K2ZnPt2O6 (C2/m, No. 12) / hybrid DFT (HSE06) / calculated band gap 3.7 eV
Rb2NaLuCl6 (Fm-3m, No. 225) / hybrid DFT (HSE06) / calculated band gap 6.6 eV